First-principles data

- Fe2InS2 (I4/mmm): GGA-PBEsol lattice parameter a 3.615 angstrom, lattice parameter c 12.57 angstrom, ρ_calc 5.874 g/cc, average nearest-neighbour interatomic distance 2.366 angstrom, average distance from Fe to its 4 nearest neighbors 2.149 angstrom
- Nb3Ru (Cmcm): r²SCAN lattice parameter a 6.455 angstrom, b 9.085 angstrom, lattice parameter c 4.560 angstrom, ρ_calc 9.433 g/cc, average nearest-neighbour interatomic distance 2.780 angstrom, average distance from Nb to its 8 nearest neighbors 2.791 angstrom